Simulation summary

Compound  Symmetry  Case  Theory  Result
CaGe2PtSi  I4mm  biaxially strained by +1.2% in the (110) plane  PET-OMat-S (machine-learned potential)  lowest zone-centre optic mode frequency (negative when imaginary) 74.44 1/cm
Na6OSe2  P-3m1  -  PBEsol  lowest zone-centre optic mode frequency (negative when imaginary) -58.51 1/cm; ⟨ε_∞⟩ 4.499; static refractive index n(0) averaged over directions 2.121; optical birefringence (extraordinary minus ordinary) 0.012
NbAu2  P6/mmm  at 12 GPa  r²SCAN  lowest zone-centre optic mode frequency (negative when imaginary) 59.59 1/cm
As2BaCu2  P4/mmm  -  HSE06  lowest zone-centre optic mode frequency (negative when imaginary) 84.32 1/cm
Al2As3PSr3  C2  uniaxial strain ε = +1.2% along [100]  r²SCAN  lowest zone-centre optic mode frequency (negative when imaginary) 59.10 1/cm
IrMnNiPt  Pmmm  at the lattice parameters of VNiIrPt  PBEsol  lowest zone-centre optic mode frequency (negative when imaginary) 117.2 1/cm
Al2As3Ga2P  P3m1  -  r²SCAN  lowest zone-centre optic mode frequency (negative when imaginary) 56.32 1/cm; mean κ_lat (T = 300 K) 32.87 W m-1 K-1; 300 K lattice thermal conductivity (LTC) transverse to the c axis 39.11 W m-1 K-1; lattice thermal conductivity in the c direction at 300 K 20.39 W m-1 K-1; lattice thermal conductivity (κ_xx + κ_yy + κ_zz)/3 at 300 K with one isotope per element 33.31 W m-1 K-1
CaSiZn  I4_1md  -  PBEsol  lowest zone-centre optic mode frequency (negative when imaginary) 109.5 1/cm; basal-plane ρ_e-ph at 300 K 34.05 μΩ cm; ρ_c (phonon-limited, 300 K) 105.8 μΩ cm; λ 0.519; electronic mean free path at T = 300 K 4.261 nm
BiK2Mg2Sb  P4mm  -  PBEsol  lowest zone-centre optic mode frequency (negative when imaginary) 64.02 1/cm
HfPdGe2  P4/mmm  -  rev-vdW-DF2  lowest zone-centre optic mode frequency (negative when imaginary) 63.85 1/cm
PRhTi  F-43m  -  PET-OMat-S (machine-learned potential)  lowest zone-centre optic mode frequency (negative when imaginary) 270.8 1/cm; mean κ_lat (T = 300 K) 31.52 W m-1 K-1; lattice thermal conductivity (κ_xx + κ_yy + κ_zz)/3 at 300 K with one isotope per element 32.08 W m-1 K-1
2H-tungsten(IV) selenide  P6_3/mmc  biaxially strained by +1.5% in the (0001) plane  r²SCAN+D3(BJ)  lowest zone-centre optic mode frequency (negative when imaginary) 22.10 1/cm